DFT results

| Crystal | Space group | Case | Method | Calculated band gap [eV] |
|---|---|---|---|---|
| AlLiP2S6 | C2/c, no. 15 | - | DFT-LDA | 2.58 |
| AlAg2BS4 | C2, no. 5 | - | DFT-LDA | 1.94 |
| TaTiCN (11-20) surface | R3m, no. 160 | 9.2 Å film | GGA-PBEsol | 0.00 |
| WNb2 | I4/mmm, no. 139 | - | HSE03 | 0.00 |